- H-terminated Ge(111) with one H per top-layer Ge atom, etch step (*Ge)SiI3 + I(g) → *Ge• + SiI4(g) (I• breaking the last Si-Ge back bond, from the Si side), 1.25 nm² surface cell: HSE06-D3(BJ)//r2SCAN+rVV10 (remark: not checked against measurements; without the halogen atom's spin-orbit coupling) adsorption energy before reaction (negative if bound) -0.43 eV, reaction energy (from the separated reactants to the separated products, at the best site found) 0.08 eV
- clean 2×2 adatom–rest-atom reconstructed Si(111), etch step CF4(g) → CF3 (on 1 Si) + F (on 1 Si), with the surface's Si-Si parted (CF4 breaking its C-F bond), 1.54 nm² surface cell: RPBE//r2SCAN+rVV10 (remark: not checked against measurements) adsorption energy before reaction (negative if bound) 0.13 eV, reaction energy (from the separated reactants to the product) -1.41 eV, energy of the same dissociation (from the separated reactants to its lowest product found, which may be bonded otherwise than in the equation) -2.40 eV
- α-cristobalite SiO$_{2}$(101) terminated by 4.9 non-geminal single silanol groups per nm², reaction CoCp(CO)2 → Co(C5H5)(CO)* + CO (neutral ligand's displacement), 1.63 nm² surface cell: rev-vdW-DF2//r2SCAN+rVV10 (remark: not checked against measurements) adsorption energy before reaction (negative if bound) -0.69 eV, reaction energy (from the separated reactants to the separated products) 1.52 eV, reaction energy (from the separated reactants to the separated products, at the best site found) 1.44 eV, reaction energy (from the separated reactants to the adsorbed products, before desorption) 1.20 eV, desorption energy of the gaseous product 0.32 eV
- β-Si$_{3}$N$_{4}$(0001) slab with 6.0 NH$_{2}$ and 6.0 NH surface sites per nm², reaction N-H* + SiH3Cl → N-SiH3* + HCl (first ligand exchange), 1.50 nm² supercell: rev-vdW-DF2//r2SCAN+rVV10 (remark: not checked against measurements) adsorption energy before reaction (negative if bound) -0.41 eV, reaction energy (from the separated reactants to the separated products) 0.18 eV, reaction energy (from the separated reactants to the adsorbed products, before desorption) -0.05 eV, desorption energy of the gaseous product 0.23 eV
- Si0.5Ge0.5(100)-(2×1), with one Cl on each dimer atom, etch step (*Si)GeCl3 + Cl(g) → *Si• + GeCl4(g) (Cl• breaking the last Ge-Si back bond, from the Ge side; once the site has reacted with 2 Cl2), at a site where one Ge atom starts bonded to Cl at 2.17, Cl at 2.17, Cl at 2.17, Si at 2.52 Å, 1.22 nm² cell: RPBE//r2SCAN+rVV10 (remark: not checked against measurements; includes the strain of a crowded layer; one random arrangement of the alloy; without the halogen atom's spin-orbit coupling) adsorption energy before reaction (negative if bound) -0.12 eV, reaction energy (from the separated reactants to the separated products) -4.85 eV
- clean (10$\bar{1}$0) face of AlN, reaction NH3(g) → NH2* + H* (dissociative adsorption; NH2 goes to the Al atom and H to the N atom) at two top atoms that face each other across a trough (bare Al and bare N), 1.23 nm² surface cell: r2SCAN+rVV10 (remark: not checked against measurements) adsorption energy before reaction (negative if bound) -1.95 eV, reaction energy (from the separated reactants to the product) -2.08 eV
- clean InAs(110), reaction SiH4(g) → SiH3* + H* (dissociative adsorption; SiH3 goes to the As atom and H to the In atom) at two bonded surface atoms (bare In and bare As), 1.57 nm² cell: r2SCAN+rVV10 (remark: not checked against measurements) adsorption energy before reaction (negative if bound) -0.32 eV, reaction energy (from the separated reactants to the product) 0.64 eV, reaction energy (from the separated reactants to the product, at the best site found) -0.45 eV
- 3C-SiC(001)-2×1 with H on all other surface sites, reaction H(g) + CH3* → CH4(g) (abstraction by a radical) at a surface Si atom, neighbouring Si atom carrying H, lateral cell area 1.52 nm²: rev-vdW-DF2//r2SCAN+rVV10 (remark: not checked against measurements; the surface has already gained unpaired spins) adsorption energy before reaction (negative if bound) -0.73 eV
- bare cubic TaN(100), distorted, etch step O2(g) → 2 O (each on 1 Ta) (O2 breaking its O-O bond), 1.54 nm² surface cell: rev-vdW-DF2//r2SCAN+rVV10 (remark: not checked against measurements; its electronic state is in doubt; the ideal slab's distortion is peculiar to this cell) adsorption energy before reaction (negative if bound) -3.93 eV, reaction energy (from the separated reactants to the product) -7.87 eV
- amorphous AlOF, ligand transfer F* + HCOOH → HCOO* + HF, which hands HCOO to a top Al atom (originally bonded to 4 F and 2 O), 1.39 nm² cell: r2SCAN+rVV10 (remark: not checked against measurements; one site of one small amorphous model; other bonds change too; the starting site has a lower form) adsorption energy before reaction (negative if bound) -1.99 eV, reaction energy (from the separated reactants to the adsorbed products, before desorption) -0.38 eV
- clean bixbyite In$_{2}$O$_{3}$(111) surface, etch step *InCl + HCl(g) → *InCl-Cl + H (on 1 O) (HCl splitting its H-Cl bond; once the site has reacted with 1 HCl), 1.78 nm² surface cell: rev-vdW-DF2//r2SCAN+rVV10 (remark: not checked against measurements) adsorption energy before reaction (negative if bound) -0.31 eV
- bare GaAs(110), etch step *Ga + *AsH2 + HBr(g) → *Ga-Br + AsH3(g) (HBr turning AsH2 into AsH3; once the site has reacted with 2 HBr), 1.35 nm² cell: rev-vdW-DF2//r2SCAN+rVV10 (remark: not checked against measurements) adsorption energy before reaction (negative if bound) -0.65 eV, reaction energy (from the separated reactants to the separated products) -0.21 eV, reaction energy (from the separated reactants to the separated products, at the best site found) -0.59 eV, reaction energy (from the separated reactants to the adsorbed products, before desorption) -1.05 eV
- hydroxylated Y$_{2}$O$_{3}$ (bixbyite) (111), 3.1 bridging OH/nm^2, reaction O-H* + InMe3 → O-InMe2* + CH4 (first ligand exchange), 1.94 nm² surface cell: r2SCAN+rVV10 (remark: not checked against measurements) adsorption energy before reaction (negative if bound) -1.96 eV, reaction energy (from the separated reactants to the separated products) -1.70 eV, reaction energy (from the separated reactants to the adsorbed products, before desorption) -1.91 eV, desorption energy of the gaseous product 0.21 eV
- diamond(100)-(2×1) with H on both atoms of every dimer, one each, etch step (*C)2(*CH)CH + Br(g) → (*C)2(*CH)C• + HBr(g) (Br• taking H), 1.01 nm² surface cell: HSE06-D3(BJ)//r2SCAN+rVV10 with a ωB97M-V cluster correction (remark: not checked against measurements; the gas has taken charge in one state, which semilocal DFT tends to put too low; without the halogen atom's spin-orbit coupling) adsorption energy before reaction (negative if bound) -0.43 eV
- hydroxylated wurtzite ZnO(0001), with 5.6 bridging OH per nm², reaction O-ZnEt* + O → O-ZnO* + Et (ligand's substitution by a radical; following O-H* + ZnEt2 → O-ZnEt* + C2H6; the grafted Zn is bonded to one O and one OH of the surface), 1.08 nm² cell: HSE06-D3(BJ)//r2SCAN+rVV10 (remark: not checked against measurements; charge probably enters the slab's conduction band, so it's sensitive to the k-mesh and method; its electronic state is in doubt; the polar slab has an unscreened field; the surface has already gained unpaired spins) adsorption energy before reaction (negative if bound) -0.80 eV
- 2×1-reconstructed Ge(001), otherwise H-terminated, reaction AsH2C(CH3)3(g) → AsHC(CH3)3* + H* (dissociative adsorption; AsHC(CH3)3 goes to the Ge atom and H to the Sn atom) at the two atoms of one dimer (bare Ge and bare Sn), 2.56 nm² surface cell: RPBE//r2SCAN+rVV10 (remark: not checked against measurements) adsorption energy before reaction (negative if bound) -0.26 eV, reaction energy (from the separated reactants to the product) -0.40 eV